compound & symmetry & theory & atomic volume [Å3/atom] \\
\hline
Ag2CdGeO4 & P4/nbm & r2SCAN & 13.8 \\